DFT results

Q: What does rev-vdW-DF2 give for Rh(CH3C(O)CHC(CH2)O)(C2H4)2 adsorbed on Rh(111) precovered with 23.5 B per nm² (in-plane cell area 1.57 nm²) (remark: the surface itself rearranges; the layer rearranges into a lower form than its reference; the search may have missed a lower arrangement of the layer)?
A: The longest C-O bond length within the adsorbate is 1.51 Å.